- two-step (AB) thermal ALD of Mo on single-crystal Mo(110), A = MoO2Cl2, B = Si2H6, doses: 10 Pa for 2 s then 100 Pa for 10 s, with 5 s purges: a mean-field microkinetic model on r²SCAN+rVV10//rev-vdW-DF2 (worse than guessing on published processes) (remark: this model missed its lab check; some by-products' volatility is assumed; saturation is unsure, as dense layers rebuild the surface; no growth of Mo, with solid SiO2 favoured; that may be false, as this functional puts deposition too far uphill) net areal density of Mo atoms added per cycle at 100 °C 0.00 atoms/nm², net areal density of Mo atoms added per cycle at 200 °C 0.00 atoms/nm², net areal density of Mo atoms added per cycle at 300 °C 0.00 atoms/nm², net areal density of Mo atoms added per cycle at 400 °C 0.00 atoms/nm²
- thermally activated (plasma-free) ALD of MoSi2 on tetragonal MoSi2(112) with Si termination, half-cycles in the order Mo(C6H6)2, Si3H8, doses: 10 Pa for 2 s then 100 Pa for 10 s, with 5 s purges: a mean-field microkinetic model on rev-vdW-DF2 (worse than guessing on published processes) (remark: this model missed its lab check; the model has no sink for the precursor's carbon, so any that stays limits growth; saturation is unsure, as dense layers rebuild the surface; no growth of MoSi2, with solid SiC favoured; that may be false, as this functional puts deposition too far uphill; the lack of growth may be false, as a ligand can't leave in the model) net areal density of Mo atoms added per cycle at 100 °C 0.00 atoms/nm², net areal density of Si atoms added per cycle at 100 °C 0.00 atoms/nm², net areal density of Mo atoms added per cycle at 200 °C 0.00 atoms/nm², net areal density of Si atoms added per cycle at 200 °C 0.00 atoms/nm²